Crystal & Case & Theory & Remark & Result \\
\hline
hydroxylated (0001) surface of α-Al2O3 with a bridging OH density of 15.3 nm⁻² & O atom (bonded to C and Al; accepting an H bond from O; one of 3 alike) of intact adsorbed Al(OiPr)3, surface coverage 0.73 nm⁻² & r²SCAN ΔSCF on r²SCAN+rVV10 geometries & its lab check passed, but had no case like this & core-level O 1s binding energy (from the vacuum level of the adsorbate-free surface, calibrated to one measured line) 535.58 eV; core-level O 1s binding-energy shift (relative to the substrate's own line) 1.34 eV; initial-state part of the O 1s shift (relative to the substrate's own line) 0.96 eV; final-state (screening) part of the O 1s shift (relative to the substrate's own line) 0.38 eV \\
regular Si–Si linkage near the (001) Si/SiO2 interface (model #2) & 1.9 Å into the Si from interface 1, total charge 0, reaction: Si-Si + NH3 → Si-NH2 + H-Si & r²SCAN+rVV10 + transition-state theory with a kT/h prefactor & one path at one site in one model; an end point may not be fully relaxed; more than one step, with one saddle converged; not checked against measurements & log10 of the zero-point-corrected reverse rate per second (at 125 °C) -11.0; log10 of the zero-point-corrected reverse rate per second (at 400 °C) -1.0 \\
reaction Ni(iPr-dad)2(g) + Al(CH3CH(CH2)CH3)3(g) → NiAl(s) + 2 iPr-dad(g) + 3 CH3C(CH2)CH3(g) + 3/2 H2(g) & iPr-dad: 1,4-diisopropyl-1,4-diazabutadiene & RPBE//rev-vdW-DF2 & this method missed its lab check, putting depositions too far uphill & electronic reaction energy -0.20 eV; reaction free energy with each gas at 1 bar (200 °C) -4.22 eV; reaction free energy with each gas at 1 bar (300 °C) -4.95 eV; reaction free energy with each gas at 1 bar (400 °C) -5.68 eV \\
hexagonal gallium(III) nitride & Nb on the Ga site (NbGa), charge +1, spin 1/2, about C1 symmetry, nucleus: Nb with 4 N at 1.98 to 2.05 Å, part of the defect and with the most spin & DD-PBE0 on HSE06 geometries & transition-metal guests' couplings missed their lab check; the orbital term is left out, and may be large & axial ⁹³Nb hyperfine coupling b (A∥ = a + 2b) -91.0 MHz \\